With DD-PBE0 on HSE06 geometries, we obtain for a Ga monovacancy adjacent to an Al-for-Ga substitution in GaN (charge -2, spin 1/2, about C1 symmetry, nucleus: N with 3 Ga at 1.92 to 1.93 Å, with the most spin) an isotropic ¹⁴N hfcc of 34.8 MHz, a dipolar hyperfine coupling T of ¹⁴N (A∥ = A_iso + 2T) of 37.7 MHz, a quadrupolar coupling constant CQ for nitrogen-14 of 3.90 MHz and a Voronoi spin population of the atom of 0.820 electrons.